At the r2SCAN molecular dynamics level, the recoil ejection of MoF from the surface of initially bare Mo(110), then modified (added F: 7.2 per nm²) (kick along the outward normal to the group MoF as a whole with ligands that it shared with its neighbours, which has 10 Mo-Mo, 1 Mo-F and 2 F-Mo bonds to the surface and whose Mo lies 1.40 Å below the highest atom, 0.84 nm² cell at 0 K, one trajectory after a recoil of 9.206 eV) shows a net potential-energy increase ΔE_p after 14.59 fs of 1.50 eV, a net potential-energy increase ΔE_p after 30.01 fs of 3.04 eV, a net potential-energy increase ΔE_p after 47.19 fs of 4.21 eV, a net potential-energy increase ΔE_p after 65.82 fs of 5.13 eV, a net potential-energy increase ΔE_p after 90.7 fs of 6.40 eV and a net potential-energy increase ΔE_p after 120.12 fs of 6.93 eV.
At the r2SCAN molecular dynamics level, the recoil ejection of Al2Cl5 from the surface of hydroxylated α-Al2O3(0001), with 15.3 bridging OH per nm², then modified (OH replaced by Cl: 15.3 per nm²) (kick along the outward normal to the group Al2Cl5 as a whole, which has 2 Al-Cl bonds to the surface and whose Al lies 1.71 Å below the highest atom, 1.37 nm² cell at 0 K, one trajectory after a recoil of 3.395 eV) shows a net potential-energy increase ΔE_p after 32.04 fs of 0.22 eV, a net potential-energy increase ΔE_p after 65.04 fs of 0.37 eV, a net potential-energy increase ΔE_p after 98.04 fs of 0.50 eV, a net potential-energy increase ΔE_p after 137.04 fs of 0.64 eV, a net potential-energy increase ΔE_p after 176.04 fs of 0.70 eV and a net potential-energy increase ΔE_p after 218.04 fs of 0.66 eV.
At the r2SCAN molecular dynamics level, one impact of a neutral 50 eV Ar atom on (100) face of Si0.5Ge0.5 with a dimer reconstruction of 2×1 periodicity and one chemisorbed chlorine per dimer atom (incident along the normal, aimed at a point 0.1 Å from the highest atom, which is Cl, on a line that passes 0.10 Å from Cl 2.0 Å above the top and 0.75 Å from Ge at the top, slab at 0 K, depths below the host's highest atom, negative above it) (remark: one trajectory, not a mean) shows a net potential-energy increase ΔE_p after 0.8 fs of -0.01 eV, a net potential-energy increase ΔE_p after 5 fs of 0.07 eV, a net potential-energy increase ΔE_p after 9.2 fs of 1.06 eV, a net potential-energy increase ΔE_p after 13.5 fs of 7.47 eV, a net potential-energy increase ΔE_p after 18.8 fs of 26.58 eV and a net potential-energy increase ΔE_p after 20 fs of 25.56 eV.
At the r2SCAN molecular dynamics level, the recoil ejection of C from the surface of diamond(111), with one H on each top C atom (kick along the outward normal to the C atom, which has 4 C-C bonds to the surface and lies 1.59 Å below the highest atom, 0.88 nm² cell at 0 K, one trajectory after a recoil of 25.55 eV) shows a net potential-energy increase ΔE_p after 2.73 fs of 3.85 eV, a net potential-energy increase ΔE_p after 5.81 fs of 7.71 eV, a net potential-energy increase ΔE_p after 8.79 fs of 10.62 eV, a net potential-energy increase ΔE_p after 13.24 fs of 14.33 eV, a net potential-energy increase ΔE_p after 18.89 fs of 18.13 eV and a net potential-energy increase ΔE_p after 27.67 fs of 20.17 eV.
At the r2SCAN molecular dynamics level, one impact of a neutral 75 eV Ar atom on (2×1)-reconstructed silicon (100) surface with one fluorine atom bonded to each dimer atom (incident along the normal, on a line that passes 1.31 Å from Si 2.5 Å below the top and 0.63 Å from Si 3.9 Å below the top, slab at 0 K, depths below the host's highest atom, negative above it) (remark: one trajectory, not a mean) shows a net potential-energy increase ΔE_p after 21.3 fs of 2.12 eV, a net potential-energy increase ΔE_p after 24.8 fs of 4.65 eV, a net potential-energy increase ΔE_p after 39.1 fs of 32.95 eV, a net potential-energy increase ΔE_p after 44.2 fs of 18.37 eV, a net potential-energy increase ΔE_p after 208.9 fs of 23.98 eV and a net potential-energy increase ΔE_p after 349.6 fs of 20.55 eV.
At the r2SCAN molecular dynamics level, the recoil ejection of Cl from the surface of non-crystalline SiO2 with free OH, rearranged, then with added HCl at an areal density of 0.7 nm⁻² (kick along the outward normal to the Cl atom, which has 1 Cl-Si bond to the surface and lies 0.33 Å below the highest atom, 1.45 nm² cell at 0 K, one trajectory after a recoil of 6.906 eV) (remark: a learned potential made the glass) shows a net potential-energy increase ΔE_p after 8.74 fs of 0.77 eV, a net potential-energy increase ΔE_p after 17.74 fs of 1.96 eV, a net potential-energy increase ΔE_p after 29.74 fs of 3.27 eV, a net potential-energy increase ΔE_p after 41.74 fs of 4.16 eV, a net potential-energy increase ΔE_p after 59.74 fs of 4.81 eV and a net potential-energy increase ΔE_p after 80.74 fs of 5.32 eV.
At the r2SCAN molecular dynamics level, the recoil ejection of W from the surface of clean W(110) + 1.2 H/nm² (kick along the outward normal to the W atom, which has 10 W-W and 1 W-H bonds to the surface and lies 1.10 Å below the highest atom, 0.85 nm² cell at 0 K, one trajectory after a recoil of 11.1 eV) shows a net potential-energy increase ΔE_p after 16.19 fs of 1.19 eV, a net potential-energy increase ΔE_p after 31.59 fs of 2.70 eV, a net potential-energy increase ΔE_p after 49.19 fs of 4.31 eV, a net potential-energy increase ΔE_p after 71.19 fs of 6.21 eV, a net potential-energy increase ΔE_p after 95.39 fs of 7.68 eV and a net potential-energy increase ΔE_p after 125.19 fs of 8.88 eV.
According to r2SCAN molecular dynamics, the recoil ejection of AlH from the surface of clean Al(111) + 3.6 H/nm² (kick along the outward normal to the group AlH as a whole, which has 6 Al-Al bonds to the surface and whose Al lies 1.61 Å below the highest atom, 0.83 nm² cell at 0 K, one trajectory after a recoil of 3.645 eV) has a net potential-energy increase ΔE_p after 10.19 fs of 0.08 eV, a net potential-energy increase ΔE_p after 21.2 fs of 0.43 eV, a net potential-energy increase ΔE_p after 33.24 fs of 1.11 eV, a net potential-energy increase ΔE_p after 46.35 fs of 1.87 eV, a net potential-energy increase ΔE_p after 61.75 fs of 2.52 eV and a net potential-energy increase ΔE_p after 85.95 fs of 3.01 eV.
At the r2SCAN molecular dynamics level, one impact of a neutral 50 eV Ar atom on fluorinated (-111) surface of monoclinic HfO2 with 18.3 fluorine atoms per square nanometer (incident along the normal, aimed at a point 0.1 Å from the highest Hf atom, on a line that passes 0.54 Å from F 1.8 Å above the top and 0.10 Å from Hf at the top, slab at 0 K, depths below the host's highest atom, negative above it) (remark: the total energy wasn't well conserved; one trajectory, not a mean) shows a net potential-energy increase ΔE_p after 0.8 fs of 0.00 eV, a net potential-energy increase ΔE_p after 5 fs of 0.14 eV, a net potential-energy increase ΔE_p after 9.2 fs of 1.97 eV, a net potential-energy increase ΔE_p after 13.7 fs of 11.66 eV, a net potential-energy increase ΔE_p after 16.8 fs of 16.76 eV and a net potential-energy increase ΔE_p after 20.1 fs of 11.33 eV.
At the r2SCAN molecular dynamics level, one impact of a neutral 50 eV Ar atom on β-Si3N4(0001) slab functionalized with 6.0 NH2 and 6.0 NH per square nanometre, onto which 2.7 HCl per square nanometre were added (incident along the normal, on a line that passes 1.67 Å from Cl 1.9 Å above the top and 1.51 Å from H 0.5 Å above the top, slab at 0 K, depths below the host's highest atom, negative above it) (remark: one trajectory, not a mean) shows a net potential-energy increase ΔE_p after 26.7 fs of 2.06 eV, a net potential-energy increase ΔE_p after 31.2 fs of 2.14 eV, a net potential-energy increase ΔE_p after 42.1 fs of 12.55 eV, a net potential-energy increase ΔE_p after 62.7 fs of 27.51 eV, a net potential-energy increase ΔE_p after 146.9 fs of 29.18 eV and a net potential-energy increase ΔE_p after 268.5 fs of 21.96 eV.
According to r2SCAN molecular dynamics, the recoil ejection of TiCl from the surface of chlorinated rutile TiO2(110), with 2.6 terminal Cl and 2.6 bridging Cl per nm² (kick along the outward normal to the group TiCl as a whole, which has 5 Ti-O bonds to the surface and whose Ti lies 2.21 Å below the highest atom, 1.15 nm² cell at 0 K, one trajectory after a recoil of 23.34 eV) has a net potential-energy increase ΔE_p after 7.38 fs of 1.13 eV, a net potential-energy increase ΔE_p after 14.93 fs of 3.76 eV, a net potential-energy increase ΔE_p after 22.81 fs of 6.88 eV, a net potential-energy increase ΔE_p after 31.3 fs of 9.61 eV, a net potential-energy increase ΔE_p after 42.47 fs of 12.17 eV and a net potential-energy increase ΔE_p after 56.11 fs of 14.87 eV.
At the r2SCAN molecular dynamics level, the recoil ejection of GaF from the surface of reconstructed amorphous InGaZnO4 with OH, then OH replaced by F at 6.9 per nm² (kick along the outward normal to the group GaF as a whole with ligands that it shared with its neighbours, which has 3 Ga-O, 1 Ga-F and 1 F-In bonds to the surface and whose Ga lies 1.70 Å below the highest atom, 1.16 nm² cell at 0 K, one trajectory after a recoil of 14.17 eV) (remark: a learned potential made the glass) shows a net potential-energy increase ΔE_p after 96.14 fs of 9.93 eV, a net potential-energy increase ΔE_p after 120.14 fs of 10.41 eV, a net potential-energy increase ΔE_p after 146.6 fs of 9.87 eV, a net potential-energy increase ΔE_p after 180.91 fs of 10.34 eV, a net potential-energy increase ΔE_p after 218.61 fs of 10.99 eV and a net potential-energy increase ΔE_p after 260.04 fs of 10.13 eV.